| Crystal | Space group | System | Method | Work function Φ [eV] |
|---|---|---|---|---|
| Mg2ZrRh | P4mm | (110) surface, 4.6 Å film | DFT-r2SCAN | 3.76 |